Task: estimate the r²SCAN+rVV10 result for one Cl2 molecule in amorphous GeS2 (at one cell's lowest site, centred 3.15 Å from the nearest atom of the undisturbed glass, closest contact Cl to S 3.07 Å) (remark: not checked against measurements; a learned potential made the glass; for the intact gas, which may also react with the glass).
Answer: solution energy (from the free gas, negative if bound) -0.57 eV and zero-point correction to the solution energy 0.02 eV

Task: estimate the DFT-r2SCAN result for a Zn atom (bonded to 5 O; 3.67 Å from the defect) at interstitial H (charge +1; as a hydroxyl; nearest metals Ga at 2.3 Å, Zn at 2.4 Å, Zn at 2.5 Å, Zn at 2.5 Å and Ga at 2.9 Å) in amorphous InGaZnO4 of low density (5.53 g/cm³) (remark: not checked against measurements; a learned potential made the glass; without the cell's charged background, about 0.2 eV higher per unit of positive charge; with the core hole its sign may differ).
Answer: initial-state Zn 1s binding-energy shift (relative to its element's mean in the defect-free film) -0.13 eV and initial-state Zn 1s binding-energy shift (relative to the same atom without the defect) 0.16 eV

Q: What does r²SCAN+rVV10 give for a Re monomer on Zn(0001) (remark: this method missed its lab check on metal adatoms; functionals disagree on its spin)?
A: The adsorption energy from the free atom (negative if bound) is -3.217 eV.

Task: estimate the DD-r²SCAN result for a complex of a Ga-on-In substitution and a F interstitial (Ga_{In}–Fᵢ) in c-indium oxide (in its lowest form at each charge) (remark: not checked against measurements).
Answer: relaxation volume (charge -1, Fermi level at the valence band top) -1.9 Å³, relaxation volume (charge -1, Fermi level at the conduction band bottom) -7.6 Å³, slope of the formation energy with tensile biaxial strain in the (001) plane (charge -1, Fermi level at the valence band top, minimum over orientations) 16 meV/%, slope of the formation energy with tensile biaxial strain in the (001) plane (charge -1, Fermi level at the valence band top, maximum over orientations) 29 meV/%, slope of the formation energy with tensile strain under uniaxial stress along [110] (charge -1, Fermi level at the valence band top, minimum over orientations) -29 meV/% and slope of the formation energy with tensile strain under uniaxial stress along [110] (charge -1, Fermi level at the valence band top, maximum over orientations) 41 meV/%

Task: estimate the ωB97M-V/SMD//B3LYP-D4 result for the second transition state in the aqueous oxidation of the Si-H bond of Si(OSiH3)(SiH3)2-H (a cluster model of silicon's native oxide) by H2O2 with NH3 (3 further explicit waters, etchant at 1 mol/L, its parts already together, multistep oxidation; at this point: H-O forms, Si-H breaks, O-O breaks and H transfer) (remark: probably too high, as this functional overestimates saddles with a long O-O bond).
Answer: Si-H Wiberg bond order (bond to the leaving group) 0.52, intrinsic atomic orbital charge on the central Si 0.87 e and intrinsic atomic orbital charge on the leaving H -0.16 e

Q: What does detailed balance with unit sticking on rev-vdW-DF2 give for SiF3CH3 adsorbed on Si/Ti-terminated Ti5Si3(0001) (remark: this method missed its lab check on binding energies; the program warned about an electronic state)?
A: The log10 of the desorption rate constant in s⁻¹ (200 °C) is 2.7, the log10 of the desorption rate constant in s⁻¹ (300 °C) is 5.2 and the log10 of the desorption rate constant in s⁻¹ (400 °C) is 6.9.

Task: estimate the optB88-vdW//rev-vdW-DF2 result for AlCl₃I(ads) → AlCl₂I(ads) + Cl(ads) on Al/Cu-terminated η2-CuAl(001) in the b < c < a axis setting (remark: the same calculation in rev-vdW-DF2 missed its lab check; the top lies below the separated reactants or products).
Answer: activation barrier from the adsorbed reactant -0.01 eV

Q: What does PBEsol ΔSCF on r²SCAN+rVV10 geometries give for a surface Ru atom (bonded to 9 Ru, and to C and Hf of the adsorbate; 0.1 Å above the adsorbate-free surface's top heavy atom) beside intact adsorbed HfCp2Cl2 on clean Ru(0001) (coverage 0.99 per nm²) (remark: its lab check passed, but had no case like this; partly dissociated, with a bond stretched by over 18%)?
A: The core-level Ru 3d5/2 binding energy (from the Fermi level, calibrated to one measured line) is 279.69 eV and the core-level Ru 3d5/2 binding-energy shift (relative to the substrate's own line) is -0.30 eV.

Task: estimate the r²SCAN+rVV10 result for the reaction O-H* + O-Mg(C5H5)* → (O)2Mg* + CpH (later ligand exchange; following O-H* + MgCp2 → O-Mg(C5H5)* + CpH; the grafted Mg is bonded to two O and one OH of the surface) on hydroxylated monoclinic HfO2(-111), with 2.3 terminal OH and 2.3 bridging OH per nm² (1.31 nm² cell).
Answer: highest occupied level of the slab (before the step, relative to vacuum) -5.82 eV, lowest unoccupied level of the slab (before the step, relative to vacuum) -2.11 eV, change in the cell's outward dipole (at the transition state, from the surface before the step) 0.61 e Å and Hirshfeld charge of the reacting Hf atom (at the transition state) 0.98 e

Q: What does CCSD(T)//ωB97X-D3(BJ) give for the gas-phase dissociation GeH(NMe2)2 → Ge(NMe2)2 + H (remark: not checked against measurements)?
A: The bond dissociation energy at 0 K is 1.28 eV.

Q: What does RPBE//r²SCAN+rVV10 give for the reaction Ga* + 3 F* + HI(g) → GaF2I(g) + HF(g) at the added Ga atom (originally bonded to 6 F) on (011̄2) GaF₃ with one additional GaF₃ unit (2.01 nm² cell) (remark: r2SCAN+rVV10 missed its lab check on which materials etch)?
A: The overall reaction energy per atom removed is 0.31 eV.

Task: estimate the HSE06 on r²SCAN geometries result for an O atom (bonded to 2 In and 1 Ga; 2.94 Å from the defect) at an O vacancy holding two H (charge +2; as one H on metal and a hydroxyl; the missing O was bonded to 2 In and 2 Ga; nearest metals Ga at 1.9 Å, Ga at 2.4 Å, In at 2.5 Å, In at 3.0 Å and In at 3.4 Å) in amorphous In-Ga-Zn oxide (In:Ga:Zn = 2:3:1) (remark: such values missed their lab check; a learned potential made the glass).
Answer: quadrupole coupling C_Q of ¹⁷O 5.28 MHz

Q: What does r²SCAN ΔSCF give for a complex of an In-on-Ga substitution and a H interstitial (In_{Ga}–Hᵢ) in hexagonal gallium nitride (charge +1, atom: In with 4 N at 2.08 to 2.23 Å, part of the defect) (remark: such values missed their lab check, which had only other elements)?
A: The core-level In 3d binding-energy shift (relative to In on Ga's site at charge 0) is 1.03 eV, the initial-state part of the In 3d shift (relative to In on Ga's site at charge 0) is 0.98 eV and the final-state (screening) part of the In 3d shift (relative to In on Ga's site at charge 0) is 0.05 eV.

Q: What does DFT-r2SCAN give for a Si dangling bond (backed by two Si and one O) near the interface of HfO2 on Si(001) (0.4 Å into the Si from interface 1, the upper (001) face of Si against HfO2, total charge 0, reaction: Si• + HCl → Si-Cl + H) (remark: one path at one site in one model; the released atom ends up bonded, not free; a doubtful saddle; no saddle lies above both ends; more than one step, with one saddle converged; r2SCAN's zero-point terms may not suit the hybrids; not checked against measurements)?
A: The energy of the transition state relative to the neutral dangling bond alone and HCl in the gas is 0.99 eV.

Q: What does DFT-r2SCAN give for an O atom (neighbours Ga at 1.86 Å (which has 4 O), Ga at 1.90 Å (5 O), Ga at 2.13 Å (5 O), Zn at 2.15 Å (3 O); 3.45 Å from the defect) at an O vacancy (charge 0; the missing O was bonded to 2 Ga and 1 Zn; nearest metals Zn at 1.6 Å, Ga at 1.7 Å, Ga at 1.7 Å, Ga at 3.2 Å and Ga at 3.7 Å) in gallium zinc oxide (amorphous, 5 Ga per 1 Zn) (remark: such values missed their lab check; a learned potential made the glass)?
A: The quadrupole coupling C_Q of ¹⁷O is -1.86 MHz and the field-gradient asymmetry η is 0.54.

Task: estimate the LAK on r²SCAN geometries result for an H atom (neighbours In at 1.77 Å (which has 5 O); nearest O at 2.38 and 2.50 Å) at interstitial H (charge -1; as H on metal; nearest metals In at 1.8 Å, Ga at 2.3 Å, Ga at 2.5 Å, In at 3.0 Å and In at 3.1 Å) in indium gallium oxide (amorphous, 1 In per 2 Ga) (remark: such values missed their lab check, which had only other elements; a learned potential made the glass; usually not the lowest form at this charge).
Answer: quadrupole coupling C_Q of ²H 0.059 MHz and field-gradient asymmetry η 0.03

Task: estimate the r²SCAN with HSE06 band edges result for a La-on-Al substitution (La_{Al}) in ordered In₀.₂₅Al₀.₇₅P (space group P4̄3m, no. 215) (an ordered alloy, in the growth that favours it most, with chemical potentials relative to the elements of -3.45 eV for La and -1.32 eV for Al) (remark: not converged with the cell's size; the defect may not keep this charge in a larger cell; not checked against measurements).
Answer: formation energy with Fermi level at valence band top (charge +2) 2.68 eV, formation energy with Fermi level at valence band top (charge -1) 5.13 eV and formation energy with Fermi level at valence band top (charge -2) 8.12 eV

Task: estimate the HSE06//r²SCAN+rVV10 result for Ir_1 on monolayer MoTe₂ (remark: the same calculation in r2SCAN+rVV10 missed its lab check on barriers).
Answer: hopping diffusion barrier in the easiest direction 1.141 eV

Q: What does transition-state theory with Eckart tunneling on ωB97M-V//ωB97X-D3(BJ) give for the gas-phase ligand exchange TiCpCl3 + AlH3 → TiHCl3 + AlH2Cp (remark: not checked against measurements; in ωB97M-V at 300 °C it's limited by the products' separation, so only an upper bound; one step's saddle wasn't found in DFT)?
A: The log10 of the rate constant in cm³ molecule⁻¹ s⁻¹ (100 °C, high-pressure limit) is -22.6, the log10 of the rate constant in cm³ molecule⁻¹ s⁻¹ (200 °C, high-pressure limit) is -19.5, the log10 of the rate constant in cm³ molecule⁻¹ s⁻¹ (300 °C, high-pressure limit) is -17.7 and the log10 of the rate constant in cm³ molecule⁻¹ s⁻¹ (400 °C, high-pressure limit) is -16.8.

Q: What does G0W0 from r²SCAN + r²SCAN relaxation energies give for a Cd-on-Ce substitution (Cd_{Ce}) in ceria (CeO₂) (remark: r2SCAN misplaces the host's 4f levels; the host's gap may be too narrow; the carriers probably lie mostly on the host's atoms; not converged with the cell's size; not checked against measurements)?
A: The transition level above valence band (+1/0) is 0.80 eV.

Task: estimate the r²SCAN on r²SCAN+rVV10 geometries result for the reaction Zn-O + H2 → Zn-H + H-O of one molecule with one Zn-O bond in ZnSnO₃ in non-crystalline form (lowest found in a search over such bonds) (remark: the same calculation in r2SCAN+rVV10 missed its lab check on reaction energies; a learned potential made the glass; the search is unsure in glasses with a metal; reducing the cations instead may be far more favourable).
Answer: reaction energy (from the free gas and the empty glass, negative if favourable) 0.35 eV

Q: What does DFT-r2SCAN give for an In atom (bonded to 5 O; to 6 O without the defect; 2.50 Å from the defect) at an O vacancy (charge 0; the missing O was bonded to 2 In and 2 Zn; nearest metals In at 1.5 Å, Zn at 1.9 Å, Zn at 2.4 Å, In at 2.5 Å and Zn at 2.9 Å) in amorphous In-Zn oxide (In:Zn = 1:2) (remark: not checked against measurements; a learned potential made the glass; includes a lasting rearrangement of the glass; with the core hole its sign may differ)?
A: The initial-state In 1s binding-energy shift (relative to its element's mean in the defect-free film) is 0.36 eV and the initial-state In 1s binding-energy shift (relative to the same atom without the defect) is 0.38 eV.

Q: What does HSE06 + one-dimensional multiphonon theory give for interstitial O in HfZrO4 (space group Pc) (net spin 0 μB at charge +2 and 1 μB at charge +1, in a metastable form at charge +1) (remark: one charge is never the lowest (negative U); the carrier changes its orbital on the way; the host also self-traps holes; such values missed their lab check badly, and real capture can be far faster)?
A: The direct multiphonon capture cross-section at 300 K (hole capture at charge +1) is 3.8e-19 cm², the direct multiphonon capture cross-section at 150 K (hole capture at charge +1) is 4.7e-21 cm², the direct multiphonon capture cross-section at 450 K (hole capture at charge +1) is 3.6e-18 cm², the direct multiphonon capture coefficient at 300 K (hole capture at charge +1) is 2.8e-12 cm³/s and the activation energy of the capture cross-section near 300 K (hole capture at charge +1) is 0.16 eV.

Task: estimate the DFT-r2SCAN result for an O atom (bonded to 3 In and 1 Zn at 1.99 to 2.37 Å) (the higher in coupling of 2 such) in amorphous In-Zn oxide (In:Zn = 5:1) (defect-free, quenched sample 6) (remark: such values missed their lab check; a learned potential made the glass; the sign means little, as η is near 1).
Answer: quadrupole coupling C_Q of ¹⁷O 3.28 MHz and field-gradient asymmetry η 0.95